Computed values

formula; symmetry; case; theory; remark; result
Ge7S2SeTe4; Cm; neutral interstitial Te, 42-atom host supercell; GGA-PBEsol; -; largest shift of a host atom 2.506 Å
Ir-Pd-Al compound IrPd3Al4; R3; -; HSE03; -; density of states within about 0.4 eV of the Fermi level 0.334 states/eV per atom
HfTiS2Se2; -; Zr substituting for Hf in a sheet, 1 in 6; HSE12s; -; "calculated widest gap near the Fermi level 0.957 eV; calculated gap between filled and empty levels 0.957 eV"
YMn2Si2; I4/mmm; (100) surface, 3.8 Å film; HSE06; -; "density of states within about 0.2 eV of the Fermi level 0.374 states/eV per atom; largest spin moment on one atom 3.880 μB"
lithium thallium zinc selenide LiTlZnSe2; P3m1; -; OFR2; doubtful: it includes the strain energy of another functional's geometry; formation energy -0.79 eV/atom
LiTaIrAl; F-43m; (110) surface, 6.5 Å film; HSE06; doubtful: it includes the strain energy of another functional's geometry; surface energy 2.60 J/m2
gamma-nickel orthosilicate; -; substitutional As impurity at the Si site, 1 in every 8 substituted; RS-DDH; -; "calculated widest gap near the Fermi level 1.685 eV; calculated gap between filled and empty levels 1.488 eV; net spin moment of the cell 31 μB; largest spin moment on one atom 1.722 μB"
calcium scandium antimonide CaScSb; P4/nmm; neutral Sb vacancy, 24-atom cell, μi = μi(pure element); r2SCAN+SOC; doubtful: it includes the strain energy of another functional's geometry; formation energy 4.06 eV